Computed values

step in which adsorbed WOF4 and adsorbed H react to give adsorbed WOF3 and adsorbed HF on W(110) by harmonic transition-state theory on optB88-vdW//rev-vdW-DF2 (remark: the same calculation in rev-vdW-DF2 missed its lab check on barriers; the saddle is only one stage's, and another may be higher; a lower path, on which other bonds change too, may exist; DFT didn't follow the whole path) => log10 of the forward rate constant in s⁻¹ at 200 °C, per site at unit coverages -8.6, log10 of the forward rate constant in s⁻¹ at 300 °C, per site at unit coverages -4.7, log10 of the forward rate constant in s⁻¹ at 400 °C, per site at unit coverages -2.0, lg(k_rev/s⁻¹) at 300 °C, site-normalised, unit coverages 1.8
reaction AlH3(N(CH3)3)* → AlH2(N(CH3)3)* + H* on Al/Ni-terminated NiAl(110) precovered with 2.4 acac per nm², 1.64 nm² cell, acac: acetylacetonate by harmonic transition-state theory on RPBE//rev-vdW-DF2 (remark: may be too fast, as any rise to the separated fragments isn't counted) => log10(kf/s⁻¹) at 200 °C 11.1, log10(kf/s⁻¹) at 300 °C 11.5, log10(kf/s⁻¹) at 400 °C 11.8, log₁₀ of the reaction probability per gas-surface collision at 300 °C, without blocking by the layer -8.9
the reaction N2H4* + Cl* → NH2NH* + HCl* on Cu(111) by harmonic transition-state theory on r2SCAN+rVV10//rev-vdW-DF2 (remark: the same calculation in rev-vdW-DF2 missed its lab check on barriers; a lower minimum lies just before the saddle) => log10 of the forward rate constant in s⁻¹ at 200 °C, per site at unit coverages -0.1, log10 of the forward rate constant in s⁻¹ at 300 °C, per site at unit coverages 2.0, log10 of the forward rate constant in s⁻¹ at 400 °C, per site at unit coverages 3.4
SiHI(ads) → SiI(ads) + H(ads) on Si-terminated NbSi2(10-12) by harmonic transition-state theory on optB88-vdW//rev-vdW-DF2 (remark: the same calculation in rev-vdW-DF2 missed its lab check on barriers) => log10(kf/s⁻¹) at 200 °C 13.0, log10(kf/s⁻¹) at 300 °C 13.0, log10(kf/s⁻¹) at 400 °C 13.1
F–H bond cleavage in adsorbed HF, leaving F* and H*, on Ti5Si3(0001) with mixed Si/Ti termination by harmonic transition-state theory on rev-vdW-DF2 (remark: this method missed its lab check on barriers; the program warned about an electronic state) => log10(kf/s⁻¹) at 200 °C 13.0, log10(kf/s⁻¹) at 300 °C 13.1, log10(kf/s⁻¹) at 400 °C 13.1, lg(k_rev/s⁻¹) at 300 °C, site-normalised, unit coverages -15.9, log10 of the reactive sticking probability at 300 °C 0.0
the reaction CHCHC* → C2H2* + C* on Si-terminated C54-TiSi2(111) by harmonic transition-state theory on r2SCAN+rVV10//rev-vdW-DF2 (remark: the same calculation in rev-vdW-DF2 missed its lab check on barriers; the saddle has no imaginary mode on a rigid slab) => log10(kf/s⁻¹) at 200 °C 0.3, log10(kf/s⁻¹) at 300 °C 2.6, log10(kf/s⁻¹) at 400 °C 4.2
adsorbed WCl5 + adsorbed Si → adsorbed WCl4 + adsorbed SiCl on Si-terminated tetragonal WSi2(112) by harmonic transition-state theory on r2SCAN+rVV10//rev-vdW-DF2 (remark: the same calculation in rev-vdW-DF2 missed its lab check on barriers; a lower path, on which other bonds change too, may exist; a reactant or product has no intact minimum) => log10 of the forward rate constant in s⁻¹ at 200 °C, per site at unit coverages 1.7, log10 of the forward rate constant in s⁻¹ at 300 °C, per site at unit coverages 3.6, log10 of the forward rate constant in s⁻¹ at 400 °C, per site at unit coverages 5.0
cyclo[C(O)CCHCH2CCHCHCH2]* + O* → cyclo[C(O)CCHCHCCHCHCH2]* + OH* on Rh(211) by harmonic transition-state theory on rev-vdW-DF2 (remark: this method missed its lab check on barriers) => log10 of the forward rate constant in s⁻¹ at 200 °C, per site at unit coverages 2.8, log10 of the forward rate constant in s⁻¹ at 300 °C, per site at unit coverages 4.5, log10 of the forward rate constant in s⁻¹ at 400 °C, per site at unit coverages 5.7, lg(k_rev/s⁻¹) at 300 °C, site-normalised, unit coverages 0.1
the reaction AlH(EtCp)* → Al(EtCp)* + H* on Al/Ir-terminated IrAl(110) by harmonic transition-state theory on RPBE//rev-vdW-DF2 (remark: DFT didn't follow the whole path) => log10(kf/s⁻¹) at 200 °C 5.6, log10(kf/s⁻¹) at 300 °C 6.9, log10(kf/s⁻¹) at 400 °C 7.8, lg(k_rev/s⁻¹) at 300 °C, site-normalised, unit coverages -6.1
dissociation step *Ru(C2H5)(CO) → *Ru(C2H5) + *CO on the (10-15) facet of Ru by harmonic transition-state theory on optB88-vdW//rev-vdW-DF2 (remark: the same calculation in rev-vdW-DF2 missed its lab check on barriers) => log10(kf/s⁻¹) at 200 °C 11.5, log10(kf/s⁻¹) at 300 °C 11.8, log10(kf/s⁻¹) at 400 °C 12.0, lg(k_rev/s⁻¹) at 300 °C, site-normalised, unit coverages 10.9
SiFI(ads) → SiF(ads) + I(ads) on Si-terminated CoSi2(111) by harmonic transition-state theory on optB88-vdW//rev-vdW-DF2 (remark: the same calculation in rev-vdW-DF2 missed its lab check on barriers) => log10(kf/s⁻¹) at 200 °C 8.6, log10(kf/s⁻¹) at 300 °C 9.4, log10(kf/s⁻¹) at 400 °C 9.9, lg(k_rev/s⁻¹) at 300 °C, site-normalised, unit coverages 7.8
the reaction CH2* + O* → CH* + OH* on Co(0001) by harmonic transition-state theory on RPBE//rev-vdW-DF2 => log10 of the forward rate constant in s⁻¹ at 200 °C, per site at unit coverages 2.2, log10 of the forward rate constant in s⁻¹ at 300 °C, per site at unit coverages 4.1, log10 of the forward rate constant in s⁻¹ at 400 °C, per site at unit coverages 5.4, lg(k_rev/s⁻¹) at 300 °C, site-normalised, unit coverages 3.7
reaction Al(CH3CH(CH2)CH3)2(N(CH3)2)* → Al(CH3CH(CH2)CH3)2* + N(CH3)2* on Al-terminated γ-TiAl(110) by harmonic transition-state theory on RPBE//rev-vdW-DF2 => log10(kf/s⁻¹) at 200 °C 7.5, log10(kf/s⁻¹) at 300 °C 8.5, log10(kf/s⁻¹) at 400 °C 9.2, lg(k_rev/s⁻¹) at 300 °C, site-normalised, unit coverages 7.3, log10 of the reactive sticking probability at 300 °C -9.8
SiCl2(ads) → SiCl(ads) + Cl(ads) on Si-terminated Mo3Si(110) by harmonic transition-state theory on rev-vdW-DF2 (remark: this method missed its lab check on barriers) => log10(kf/s⁻¹) at 200 °C 8.3, log10(kf/s⁻¹) at 300 °C 9.1, log10(kf/s⁻¹) at 400 °C 9.6, lg(k_rev/s⁻¹) at 300 °C, site-normalised, unit coverages 8.8, log10 of the reactive sticking probability at 300 °C 0.0
SiF2N(CH3)2(ads) → SiFN(CH3)2(ads) + F(ads) on NiSi(111) with mixed Ni/Si termination by harmonic transition-state theory on rev-vdW-DF2 (remark: this method missed its lab check on barriers; no saddle, as the path falls straight to the products) => log10(kf/s⁻¹) at 200 °C 5.4, log10(kf/s⁻¹) at 300 °C 6.8, log10(kf/s⁻¹) at 400 °C 7.9
HCHO(ads) → HCO(ads) + H(ads) on Al-terminated RuAl(100) by harmonic transition-state theory on r2SCAN+rVV10//rev-vdW-DF2 (remark: the same calculation in rev-vdW-DF2 missed its lab check on barriers) => log10(kf/s⁻¹) at 200 °C 4.6, log10(kf/s⁻¹) at 300 °C 6.0, log10(kf/s⁻¹) at 400 °C 7.0, lg(k_rev/s⁻¹) at 300 °C, site-normalised, unit coverages 11.7, log10 of the reactive sticking probability at 300 °C 0.0